First-principles data

| Compound | System | Functional | Remark | Segregation energy from a substitutional site in bulk Si (negative if bound) [eV] |
|---|---|---|---|---|
| As substituting for Si at the Σ5 (210)[001] symmetric tilt grain boundary in diamond-cubic Si | substituting for Si 3.6 Å from the boundary plane, charge +1, one solute atom per 0.99 nm² | r²SCAN | not checked against measurements; no finite-size charge correction | 0.02 |